Simulation summary

compound & space group & theory & result \\
\hline
Zn$_{6}$Ca$_{2}$Ge$_{3}$ & P$\bar{6}$2m & r²SCAN & modulus of the germanium nuclear quadrupole coupling e²Qq/h 20.2 MHz; highest ν$_{NQR}$(Ge) 3.26 MHz \\
NiSr$_{4}$O$_{6}$ & R$\bar{3}$c & r2SCAN+U & modulus of the oxygen nuclear quadrupole coupling e²Qq/h 8.01 MHz; highest ν$_{NQR}$(O) 2.39 MHz \\
RbBrO$_{4}$ & Pnma & r²SCAN & modulus of the bromine nuclear quadrupole coupling e²Qq/h 3.70 MHz; highest ν$_{NQR}$(Br) 1.95 MHz \\
FeNaCs$_{2}$H$_{6}$ & P$\bar{3}$m1 & r²SCAN & modulus of the sodium nuclear quadrupole coupling e²Qq/h 8.89 MHz; highest ν$_{NQR}$(Na) 4.44 MHz; EFG V$_{zz}$ (Fe) -12.2 ×10²¹ V/m²; EFG asymmetry parameter η at the Fe site 0.32; EFG V$_{zz}$ (H) 0.82 ×10²¹ V/m²; EFG asymmetry parameter η at the H site 0.21 \\
Bi$_{4}$InAg$_{3}$Ba$_{2}$ & P$\bar{4}$m2 & r2SCAN+rVV10 & modulus of the indium nuclear quadrupole coupling e²Qq/h 165 MHz; highest ν$_{NQR}$(In) 27.5 MHz \\
V$_{2}$HfSe$_{6}$ & C2/m & r2SCAN+rVV10 & modulus of the vanadium nuclear quadrupole coupling e²Qq/h 4.42 MHz; highest ν$_{NQR}$(V) 0.934 MHz \\
ThNAt & P4/nmm & r2SCAN+rVV10 & modulus of the nitrogen nuclear quadrupole coupling e²Qq/h 0.342 MHz; highest ν$_{NQR}$(N) 0.256 MHz; EFG V$_{zz}$ (At) -3.50 ×10²¹ V/m²; EFG asymmetry parameter η at the At site 0.00 \\
RbCuS4 & P212121 & r²SCAN & modulus of the copper nuclear quadrupole coupling e²Qq/h 14.9 MHz; highest ν$_{NQR}$(Cu) 7.75 MHz \\